First-principles data

Nb₅B₆ [Cmmm, No. 65], in the setting with a < b
functional: RPBE + Boltzmann transport
remark: the same calculation in r2SCAN missed its lab check
electron mean free path at 295 K, as ρλ over the phonon-limited resistivity (along a): 10.2 nm
electron mean free path at 295 K, as ρλ over the phonon-limited resistivity (along b): 9.77 nm
electron mean free path at 295 K, as ρλ over the phonon-limited resistivity (along c): 9.70 nm
current-weighted electron mean free path at 295 K (along a): 10.9 nm
current-weighted electron mean free path at 295 K (along b): 10.5 nm
current-weighted electron mean free path at 295 K (along c): 10.6 nm